Calculated properties

DFT (r2SCAN) predicts that C3H3N5O4 (P2_1/c) has a r2SCAN band gap without spin-orbit coupling of 3.22 eV.

DFT (r2SCAN) predicts that K4ZnW3O12 (P-1) has a r2SCAN band gap without spin-orbit coupling of 5.02 eV.

DFT (r2SCAN) gives C17H11NO (P-1) a r2SCAN band gap without spin-orbit coupling of 2.28 eV.

DFT (r2SCAN) predicts that Cs3GeTe3 (C2/c) has a r2SCAN band gap without spin-orbit coupling of 1.47 eV.

DFT (r2SCAN) gives C19H12BrN (P-1) a r2SCAN band gap without spin-orbit coupling of 2.78 eV.

DFT (r2SCAN) gives NaYP2O7 (P21) a r2SCAN band gap without spin-orbit coupling of 6.15 eV.

DFT (r2SCAN) predicts that KSF5 (Cc) has a r2SCAN band gap without spin-orbit coupling of 6.03 eV.

DFT (r2SCAN) predicts that Li3RhH6 (Pnma) has a r2SCAN band gap without spin-orbit coupling of 2.88 eV.

DFT (r2SCAN) gives Rb2KCdH5 (I4/mcm) a r2SCAN band gap without spin-orbit coupling of 3.64 eV.

DFT (r2SCAN) gives ordered AuI0.75Cl0.25 (Cmm2) a r2SCAN band gap without spin-orbit coupling of 1.46 eV.

DFT (r2SCAN) gives BaCuInS3 (Cmcm) a r2SCAN band gap without spin-orbit coupling of 0.69 eV.

DFT (r2SCAN) predicts that BaSrMgSbAs (Cmc2_1) has a r2SCAN band gap without spin-orbit coupling of 1.41 eV.

DFT (r2SCAN) predicts that C16H12N4O22Rb2U (P-1) has a r2SCAN band gap without spin-orbit coupling of 2.48 eV.

DFT (r2SCAN) predicts that MgSi2B12 (Pnma) has a r2SCAN band gap without spin-orbit coupling of 2.11 eV.

DFT (r2SCAN) gives GaIrS3 (P21/m) a r2SCAN band gap without spin-orbit coupling of 1.18 eV.

DFT (r2SCAN) gives Ba5Bi2OSe (P4/mmm) a r2SCAN band gap without spin-orbit coupling of 0.80 eV.